- PtBe2B2 (Aea2): DFT (r2SCAN) volume 9 Å³ per atom
- Fe3Ge2 (P-6m2): DFT (r2SCAN) density 7.55 g/cm³, energy above competing phases 94 meV/atom, cohesive energy 4.32 eV/atom, states at Fermi level 0.48 per eV per atom
- Cr4CH2(130) slab (Pbam): DFT (r2SCAN) surface energy 1.6 J/m²
- Zn2In2Se5 (C2): r²SCAN+rVV10 density 5.38 g/cm³, energy above competing phases 7 meV/atom, cohesive energy 3.21 eV/atom